{"compound": "InGaSe2", "system": "freestanding sheet, parallel bilayer, Se-on-Ga stacking", "method": "HSE06+D3(BJ)", "theoretical E_g (direct) [eV]": 1.921}
{"compound": "Ca2In2S5", "system": "freestanding sheet, bilayer, one layer rotated by 180°, S directly above S", "method": "HSE12", "theoretical E_g (direct) [eV]": 2.114}
{"compound": "PbSnSe2", "system": "sheet", "method": "DFT-LDA", "theoretical E_g (direct) [eV]": 0.956}
{"compound": "ZrSeHI", "system": "sheet, two layers, parallel, Se over H", "method": "HSEsol", "theoretical E_g (direct) [eV]": 0.964}
{"compound": "SnAt2", "system": "freestanding sheet", "method": "sX-LDA", "theoretical E_g (direct) [eV]": 2.514}
{"compound": "Sc2Se3", "system": "sheet, two layers, parallel, Se over Sc", "method": "WC", "theoretical E_g (direct) [eV]": 1.903}
{"compound": "NbS2H", "system": "sheet, two layers, parallel, S over S", "method": "HSE03", "theoretical E_g (direct) [eV]": 3.090}
{"compound": "GaSe", "system": "freestanding sheet, untwisted bilayer, Se over a subsurface Se site of the other layer", "method": "MVS", "theoretical E_g (direct) [eV]": 2.727}
{"compound": "SnHgSe2", "system": "freestanding sheet, bilayer, parallel stacking, Se above a hollow site", "method": "HSE06+D3(BJ)", "theoretical E_g (direct) [eV]": 0.318}
{"compound": "Po3Bi2", "system": "freestanding sheet", "method": "HSEsol", "theoretical E_g (direct) [eV]": 0.992}
{"compound": "BSe", "system": "freestanding sheet", "method": "HSE06+D3", "theoretical E_g (direct) [eV]": 4.289}
{"compound": "CaTlSCl", "system": "sheet, two layers, parallel, Tl over Ca", "method": "HSE12s", "theoretical E_g (direct) [eV]": 1.845}
{"compound": "Mg2Ga2S5", "system": "freestanding sheet, parallel bilayer, S-on-Ga stacking", "method": "HSE06+D3", "theoretical E_g (direct) [eV]": 2.494, "adhesion energy between the two layers [J/m²]": 0.213}
{"compound": "PbAt2", "system": "freestanding sheet, 180°-twisted bilayer, At-on-Pb stacking", "method": "PBEsol+SOC", "theoretical E_g (direct) [eV]": 0.807}
{"compound": "InGaSSe2", "system": "freestanding sheet, 180°-twisted bilayer, Se-on-Ga stacking", "method": "HSE06+D3(BJ)", "remark": "doubtful: the run may have ended in a false, metastable or unconverged electronic or spin state", "theoretical E_g (direct) [eV]": 0.262}
{"compound": "Te2Se", "system": "sheet, two layers, turned 180°, Te over Se", "method": "HSE12s", "theoretical E_g (direct) [eV]": 0.837}
{"compound": "Sb2SSe2", "system": "freestanding sheet, 180°-twisted bilayer, Se-on-S stacking", "method": "HSE06+D3", "theoretical E_g (direct) [eV]": 0.759, "adhesion energy between the two layers [J/m²]": 0.227}
{"compound": "SrH2S2", "system": "freestanding sheet, bilayer, one layer rotated by 180°, H directly above H", "method": "HSE12s", "theoretical E_g (direct) [eV]": 4.777}
{"compound": "MgSnSi2O6", "system": "freestanding sheet, parallel bilayer, Sn-on-Mg stacking", "method": "rev-vdW-DF2", "remark": "doubtful: two programs disagree under rev-vdW-DF2", "theoretical E_g (direct) [eV]": 1.823}
{"compound": "Te2As2S", "system": "freestanding sheet", "method": "sX-LDA", "theoretical E_g (direct) [eV]": 1.262}
{"compound": "Ag2BrI", "system": "freestanding sheet, 180°-twisted bilayer, I-on-Br stacking", "method": "HSE06@PBE", "theoretical E_g (direct) [eV]": 2.271}
{"compound": "Sb2S2Te", "system": "freestanding sheet, parallel bilayer, S-on-Sb stacking", "method": "HSE06+D3", "theoretical E_g (direct) [eV]": 1.516, "adhesion energy between the two layers [J/m²]": 0.207}
{"compound": "CdBr2", "system": "freestanding sheet, bilayer, one layer rotated by 180°, Br directly above Br", "method": "HSE06@PBE", "theoretical E_g (direct) [eV]": 4.240}
{"compound": "Po2Bi2S", "system": "sheet", "method": "MS0", "theoretical E_g (direct) [eV]": 0.762}